DFT results

According to PBEsol on rescaled r2SCAN geometries, I trapped at a vacancy in Pd (#225) (exposed to HI and H2 at 1 bar each, equilibrium vacancy population, compound formation suppressed) (remark: not checked against measurements; run without spin, though r2SCAN would give the crystal moments) has a common logarithm of the equilibrium I-to-host atom ratio in solid solution at 100 °C of -8.7, a common logarithm of the equilibrium I-to-host atom ratio in solid solution at 400 °C of -6.9 and a common logarithm of the equilibrium I-to-host atom ratio in solid solution at 800 °C of -6.0. According to RPBE on rescaled r2SCAN geometries, the point defect I_i in TaN (#189) (I on the N site with the host atom pushed off it, p(HI) = p(H2) = 1 bar, assuming no compound formation) (remark: not checked against measurements; the small cell strains the interstitial, raising its energy) has a common logarithm of the equilibrium I-to-host atom ratio in solid solution at 100 °C of -173.4, a common logarithm of the equilibrium I-to-host atom ratio in solid solution at 400 °C of -98.7 and a common logarithm of the equilibrium I-to-host atom ratio in solid solution at 800 °C of -64.0.